compound  system  theory  remark  result
a-Al2O3 functionalized with OH at 7.2 groups/nm²  surface O atom (bonded to 3 Al; accepting an H bond from O; 2.9 Å below the adsorbate-free surface's top heavy atom) beside intact adsorbed octafluorocyclobutane, surface concentration Γ = 0.90 nm⁻²  r2SCAN ΔSCF on r2SCAN+rVV10 geometries  its lab check passed, but had no case like this; one small patch, and a learned potential made the glass; the surface is metastable, as it has a lower form; a bond of the surface opens  core-level O 1s binding energy (from the vacuum level of the adsorbate-free surface, calibrated to one measured line) 535.83 eV; core-level O 1s binding-energy shift (relative to the substrate's own line) -0.20 eV; initial-state part of the O 1s shift (relative to the substrate's own line) -0.28 eV; final-state (screening) part of the O 1s shift (relative to the substrate's own line) 0.08 eV
α-cristobalite SiO2(101) surface with 4.9 single silanol groups per nm²  surface O atom (bonded to Si, and to Ge of the adsorbate; 0.3 Å below the adsorbate-free surface's top heavy atom) beside the adsorbed product of the step O-GeCl3* + Sb(SiMe3)3 → O-GeCl2(Sb(SiMe3)2)* + SiMe3Cl (earlier: GeCl4 binds at O-H and loses Cl as HCl), surface concentration Γ = 0.61 nm⁻²  r2SCAN ΔSCF on r2SCAN+rVV10 geometries  its lab check passed, but had no case like this; the product may have lower forms; less sure, as electrons probably drifted into a level that the hole pulls down  core-level O 1s binding energy (from the vacuum level of the adsorbate-free surface, calibrated to one measured line) 537.30 eV; core-level O 1s binding-energy shift (relative to the substrate's own line) -0.67 eV; final-state (screening) part of the O 1s shift (relative to the substrate's own line) -0.84 eV
(0001) face of hexagonal-phase La2O3 after hydroxylation, with OH at an areal density of 10.0 nm⁻²  surface O atom (bonded to 3 La, and to C of the adsorbate; 0.3 Å below the adsorbate-free surface's top heavy atom) beside intact adsorbed acetylacetone (enol), surface concentration Γ = 0.83 nm⁻²  HSE06 ΔSCF on r2SCAN+rVV10 geometries  its lab check passed, but had no case like this; one of several forms of this termination; the surface is metastable, as it has a lower form; at best metastable, as a reacted form is lower; a bond of the surface opens; a little less sure, as it converged slowly  core-level O 1s binding energy (from the vacuum level of the adsorbate-free surface, calibrated to one measured line) 533.91 eV
a-InGaZnO4 functionalized with OH at 6.9 groups/nm²  surface O atom (bonded to H and Ga, and to In of the adsorbate; donating an H bond to O; 1.5 Å below the adsorbate-free surface's top heavy atom) beside intact adsorbed In(NMe2)3, surface concentration Γ = 0.86 nm⁻²  PBEsol ΔSCF on r2SCAN+rVV10 geometries  its lab check passed, but had no case like this; one small patch, and a learned potential made the glass; the surface is metastable, as it has a lower form  core-level O 1s binding energy (from the vacuum level of the adsorbate-free surface, calibrated to one measured line) 536.09 eV; core-level O 1s binding-energy shift (relative to the substrate's own line) 1.45 eV
hydroxyl-terminated wurtzite ZnO(0001) with bridging OH at a surface density of 5.6 nm⁻²  surface O atom (bonded to 2 H and Zn; donating an H bond to F, donating an H bond to O; 0.6 Å above the adsorbate-free surface's top heavy atom) beside reacted ClF3 (split into ClF2 (on O and Zn) and F (on Zn)), surface concentration Γ = 0.92 nm⁻²  HSE06 ΔSCF on r2SCAN+rVV10 geometries  its lab check passed, but had no case like this; the slab has an unscreened polarization field; the slab's own field lowers the top's lines by roughly 0.2 eV against the substrate's; other products may be lower  core-level O 1s binding energy (from the vacuum level of the adsorbate-free surface, calibrated to one measured line) 536.31 eV; core-level O 1s binding-energy shift (relative to the substrate's own line) 3.20 eV
pristine tungsten (110) substrate  O atom (in OH; bonded to H, and to 2 W of the surface; donating an H bond to O) of reacted BuPO3H2 (split into C4H10O2P (on W) and OH (on W)), surface concentration Γ = 0.67 nm⁻²  r2SCAN ΔSCF on r2SCAN+rVV10 geometries  its lab check passed, but had no case like this; other products may be lower  core-level O 1s binding energy (from the Fermi level, calibrated to one measured line) 531.38 eV
(-111) face of monoclinic-phase HfO2 hydroxylated to 2.3 terminal and 2.3 bridging OH nm⁻² with 2.3 coadsorbed H2O nm⁻²  surface O atom (bonded to 3 Hf, and to Mo of the adsorbate; 1.4 Å below the adsorbate-free surface's top heavy atom) beside intact adsorbed MoF6, surface concentration Γ = 0.76 nm⁻²  PBEsol ΔSCF on r2SCAN+rVV10 geometries  its lab check passed, but had no case like this; a bond of the surface opens  core-level O 1s binding energy (from the vacuum level of the adsorbate-free surface, calibrated to one measured line) 536.02 eV; core-level O 1s binding-energy shift (relative to the substrate's own line) 1.14 eV
OH-terminated anatase TiO2(001) (4.7 terminal OH nm⁻²)  surface O atom (bonded to H and Ti, and to Hf of the adsorbate; 0.5 Å above the adsorbate-free surface's top heavy atom) beside intact adsorbed HfI4, surface concentration Γ = 0.78 nm⁻²  r2SCAN ΔSCF on r2SCAN+rVV10 geometries  its lab check passed, but had no case like this; the real surface's full reconstruction is left out  core-level O 1s binding energy (from the vacuum level of the adsorbate-free surface, calibrated to one measured line) 537.54 eV; core-level O 1s binding-energy shift (relative to the substrate's own line) 1.89 eV; initial-state part of the O 1s shift (relative to the substrate's own line) 0.73 eV; final-state (screening) part of the O 1s shift (relative to the substrate's own line) 1.16 eV
clean m-ZrO2(-111)  surface O atom (bonded to 2 Zr, and to B of the adsorbate; level with the adsorbate-free surface's top heavy atom) beside intact adsorbed BCl3, surface concentration Γ = 0.75 nm⁻²  HSE06 ΔSCF on r2SCAN+rVV10 geometries  its lab check passed, but had no case like this  core-level O 1s binding energy (from the vacuum level of the adsorbate-free surface, calibrated to one measured line) 535.98 eV; core-level O 1s binding-energy shift (relative to the substrate's own line) 0.80 eV
a-Ta2O5 functionalized with OH at 4.7 groups/nm²  O atom (bonded to H and C; donating an H bond to O) of intact adsorbed acetic acid, surface concentration Γ = 0.79 nm⁻²  r2SCAN ΔSCF on r2SCAN+rVV10 geometries  its lab check passed, but had no case like this; one small patch, and a learned potential made the glass; the surface is metastable, as it has a lower form; at best metastable, as a reacted form is lower  core-level O 1s binding energy (from the vacuum level of the adsorbate-free surface, calibrated to one measured line) 538.66 eV; core-level O 1s binding-energy shift (relative to the substrate's own line) 3.43 eV; initial-state part of the O 1s shift (relative to the substrate's own line) 1.79 eV; final-state (screening) part of the O 1s shift (relative to the substrate's own line) 1.64 eV
pristine copper (111) substrate  O atom (bonded to C and Ge, and to Cu of the surface; O-C 1.43 Å, O-Ge 1.87 Å, O-surface Cu 2.04 Å) of intact adsorbed Ge(OMe)4, surface concentration Γ = 1.14 nm⁻²  RPBE ΔSCF on r2SCAN+rVV10 geometries  its lab check passed, but had no case like this; at best metastable, as a reacted form is lower  core-level O 1s binding energy (from the Fermi level, calibrated to one measured line) 531.11 eV
amorphous Al2O3 capacitor with Mo(110) electrodes and 6.2 excess O atoms per nm²  O atom (bonded to 3 Al at 1.73 to 1.90 Å; bonded to the added Al; 2.8 Å into the amorphous Al2O3 from the electrode's outer plane) at Al on Mo's site (1.0 Å outside the electrode's outer plane) in a stack  LAK ΔSCF on r2SCAN geometries  atoms' shifts narrowly missed their lab check; one small model of the interface; the stack has a lower, rebuilt form; the oxide's binding energies are probably too high  core-level O 1s binding energy (from the Fermi level, calibrated to one measured line) 531.54 eV